Simulation summary

Crystal & Case & Theory & E$_{a}$ from the adsorbed reactant [eV] & Saddle-point energy with respect to the gaseous reactant [eV] \\
\hline
reaction Al(acac)(CH3)2* → Al(acac)(CH3)* + CH3* on Mo(111) & acac: acetylacetonate & RPBE//rev-vdW-DF2 & 0.29 & -0.64 \\